The etch step CCl4(g) → CCl3 (near the surface, with no covalent bond to it) + Cl (on 1 Al) (CCl4 breaking its C-Cl bond) on bare Al(111) (1.10 nm² cell) was studied in rev-vdW-DF2//r²SCAN+rVV10 (remark: not checked against measurements; the path was followed in a higher electronic state), where its E(product) − E(separated reactants) equals -0.96 eV. Within HSE06-D3(BJ)//r²SCAN+rVV10, the etch step (*Si)2(*SiF)Si• + ClF3(g) → (*Si)2(*SiF)SiF + ClF2(g) (the dangling bond taking F from ClF3) on Si(100)-(2×1), with one F on each dimer atom (1.18 nm² cell) (remark: not checked against measurements; other bonds change too) is found to have a reaction energy with products still adsorbed, relative to the separated reactants of -5.80 eV. Within r²SCAN+rVV10, the reaction O-H* + Ru(EtCp)(dmpd) → O-Ru(EtCp)* + Hdmpd (Ru(EtCp)(dmpd) = (2,4-dimethylpentadienyl)(ethylcyclopentadienyl)ruthenium) at a full inhibitor layer of butylphosphonic acid (bound by BuPO3H2 + OH* → PC4H10O3* + H2O; 3.4 per nm²), less one molecule per cell, on amorphous SiO2 with 4.1 OH per nm² (1.45 nm² cell) (remark: not checked against measurements; one patch of a glass that a learned potential made; the slab has a lower form) is found to have an adsorbed-product state energy with respect to the isolated reactants of 0.71 eV and a ΔE_rxn (separated reactants → separated products) of 0.94 eV. the reaction Ni(iPr-amd)2* → Ni(iPr-amd)* + iPr-amd* on Ni/Si-terminated NiSi(111) (iPr-amd: N,N'-diisopropylacetamidinate) was studied in optB88-vdW//rev-vdW-DF2 (remark: this method puts whole depositions too far uphill), where its ΔrE for separately adsorbed species equals -2.53 eV. The reaction H* + H* → H2(g) (recombinative desorption) at the two atoms of one dimer (Si-H and Si-H) on otherwise clean silicon (001) surface with 2×1 periodicity and a single tin atom immediately below the reaction site (2.36 nm² surface cell) was studied in RPBE//r²SCAN+rVV10 (remark: not checked against measurements), where its ΔE_rxn (separated products) equals 1.65 eV, its reaction energy ΔE before by-product desorption, products adsorbed equals 1.67 eV and its energy of desorption of the gaseous product equals -0.02 eV. Within optB88-vdW//rev-vdW-DF2, the reaction Al(CH3)I* → AlI* + CH3* on Mo(111) (remark: this method puts whole depositions too far uphill) is found to have a ΔrE for separately adsorbed species of -0.07 eV. Within optB88-vdW//r²SCAN+rVV10, the reaction Hf(NMe2)4 → Hf(NMe2)3* + NMe2* (Hf(NMe2)4 = tetrakis(dimethylamido)hafnium) on amorphous TiO2 with 4.1 OH per nm² (1.46 nm² cell) (remark: not checked against measurements; one patch of a glass that a learned potential made) is found to have an adsorbed-product state energy with respect to the isolated reactants of -1.71 eV. the surface dissociation step CH₂CHCCH* + * → CHCHCCH* + H* on Co/Si-terminated CoSi₂(110) was studied in rev-vdW-DF2 (remark: not checked against measurements), where its ΔrE for separately adsorbed species equals -0.10 eV. The reaction TiCl4 → TiCl3* + Cl* at a full inhibitor layer of (dimethylamino)trimethylsilane (bound by SiMe3(NMe2) → SiC5H14N* + ½ H2; 1.9 per nm²), less one molecule per cell, on Ru(0001) (clean surface) (1.57 nm² supercell) was studied in optB88-vdW//r²SCAN+rVV10 (remark: not checked against measurements), where its adsorbed-product state energy with respect to the isolated reactants equals -2.80 eV. the reaction acac* + H2O* → Hacac* + OH* on Ir(211) (Hacac: acetylacetone (enol), acac: acetylacetonate) was studied in r²SCAN+rVV10//rev-vdW-DF2 (remark: not checked against measurements), where its ΔrE for separately adsorbed species equals -0.18 eV. Within optB88-vdW//rev-vdW-DF2, dissociation of adsorbed SiBr₂ into SiBr* and Br* on Si-terminated t-MoSi₂(112) (tetragonal) (remark: not checked against measurements; the surface itself rearranges) is found to have a ΔrE for separately adsorbed species of -0.22 eV. Within ωB97M-V//r²SCAN+rVV10, the reaction RuCpEt(CO)2 → Ru(C5H5)Et(CO)* + CO (RuCpEt(CO)2 = dicarbonyl(cyclopentadienyl)(ethyl)ruthenium) on hydroxylated m-ZrO₂(-111) surface (4.5 bridging OH/nm²) (1.33 nm² supercell) (remark: not checked against measurements) is found to have an adsorbed-product state energy with respect to the isolated reactants of -0.50 eV, a ΔE_rxn (separated reactants → separated products) of -0.01 eV and an energy required to desorb the gaseous product of 0.49 eV. Within optB88-vdW//rev-vdW-DF2, I atom transfer from adsorbed SiHI₂ to the Si-terminated C54-TiSi₂(111) surface, leaving SiHI* (remark: not checked against measurements) is found to have a ΔrE for separately adsorbed species of -0.21 eV. The reaction Hf-N + HF → Hf-F + H-N of one molecule with one Hf-N bond in amorphous Hf2Si2O5N2 (at one 2.33 Å bond picked for a low transition state, with the attacked Hf bonded to 3 N and 2 O, and the leaving N to 2 Si and 2 Hf at angles of 85°, 87° and 141° to the bond) was studied in rev-vdW-DF2 on r²SCAN+rVV10 geometries (remark: the same calculation in r2SCAN+rVV10 missed its lab check on reaction energies; a learned potential made the glass; other bonds change too; the search is unsure in glasses with a metal; the molecule falls apart with no barrier; the attacked bond doesn't fully break), where its energy change on reaction, starting from the free gas and the gas-free glass (negative when favoured) equals -1.33 eV. Within RPBE//rev-vdW-DF2, *AlHBr → *AlBr + *H on Al₃Ti(110) (Al-terminated) (remark: this method puts whole depositions too far uphill) is found to have a ΔrE for separately adsorbed species of 0.11 eV. The reaction MoCl5 → MoCl4* + Cl* at a full inhibitor layer of trichloro(propyl)silane (bound by Si(nPr)Cl3 + H* → SiC3H7Cl2* + HCl; 2.7 per nm²) on a-Al₂O₃ slab with 7.2 surface OH per nm² (1.11 nm² supercell) was studied in HSE06-D3(BJ)//r²SCAN+rVV10 (remark: not checked against measurements; in the adsorbed product the ligand only bridges to the surface; one patch of a glass that a learned potential made; the slab has a lower form), where its adsorbed-product state energy with respect to the isolated reactants equals 0.20 eV. Within rev-vdW-DF2//r²SCAN+rVV10, the reaction BH3(g) + H* → BH2* + H2(g) (exchange with a surface group; the two bonds swap partners) at a surface Si atom on H-covered Si(001)-2×1, with one C atom just under the site (2.36 nm² cell) (remark: not checked against measurements) is found to have a ΔE_rxn from the separated reactants to the separated products of -0.32 eV, an energy change from separated reactants to products still adsorbed on the surface of -0.32 eV and an energy of desorption of the gaseous product of 0.00 eV. Within optB88-vdW//rev-vdW-DF2, the transfer of one chlorine atom from adsorbed Al(acac)Cl₂ to the Al/Rh-terminated RhAl(110) surface to form adsorbed Al(acac)Cl (acac: acetylacetonate) (remark: this method puts whole depositions too far uphill) is found to have a ΔrE for separately adsorbed species of -0.19 eV. *SiH₂I₂ → *SiH₂I + *I on NiSi₂(111) (Si-terminated) was studied in optB88-vdW//rev-vdW-DF2 (remark: not checked against measurements), where its ΔrE for separately adsorbed species equals -1.07 eV. The reaction Si-O + H2 → Si-H + H-O of one molecule with one Si-O bond in Si₂N₂O (amorphous) (a single typical 1.6 Å bond between the attacked Si (bound to 3 O, 1 N) and the leaving O (bound to 2 Si, bond angle 145°)) was studied in rev-vdW-DF2 on r²SCAN+rVV10 geometries (remark: the same calculation in r2SCAN+rVV10 missed its lab check on reaction energies; a learned potential made the glass; the attacked bond doesn't fully break), where its energy change on reaction, starting from the free gas and the gas-free glass (negative when favoured) equals 2.15 eV. The ligand transfer F* + TiCl4 → Cl* + TiFCl3, which hands Cl to a top Hf atom (originally bonded to 5 F and 3 O; already with 1 Cl in place of as many F) on fluorinated monoclinic HfO2(-111), with 18.3 F per nm² (1.31 nm² cell) was studied in ωB97M-V//r²SCAN+rVV10 (remark: not checked against measurements; the ligand ends on another atom; the starting surface has a lower form; the surface is metastable, as it has a lower form), where its ΔE_rxn (separated reactants → separated products) equals 0.07 eV and its ΔE_des of the gaseous product equals 0.43 eV. the H₂O_ads → OH_ads + H_ads step on the Ru/Si-terminated surface of CsCl-type RuSi(110) was studied in rev-vdW-DF2 (remark: not checked against measurements), where its ΔrE for separately adsorbed species equals -0.19 eV. Within optB88-vdW//rev-vdW-DF2, the dissociation of adsorbed CHOH into adsorbed HCO and H on W(110) (remark: not checked against measurements) is found to have a ΔrE for separately adsorbed species of -1.53 eV. Within RPBE//rev-vdW-DF2, *Al(CH₃)₃I → *Al(CH₃)₃ + *I on Al₃Ta(110) (Al-terminated) (remark: this method puts whole depositions too far uphill) is found to have a ΔrE for separately adsorbed species of -0.27 eV.